DFT results

| Formula | Case | Theory | Remark | Stable charge state throughout the Si band gap [e] |
|---|---|---|---|---|
| normal Si-Si bond in the near-interface region of SiO$_{2}$ on (001)-oriented Si (model 3) | 1.5 Å into the Si from interface 1, at a site bonded to 1 O + 3 Si | TASK | one site in one model; shallow levels aren't counted | 0.00 |
| regular silicon-silicon bond near the interface of Si$_{4}$O$_{5}$N$_{2}$ on Si(001) | 1.0 Å from interface 1 on the Si side | HISS | one site in one model; shallow levels aren't counted | 0.00 |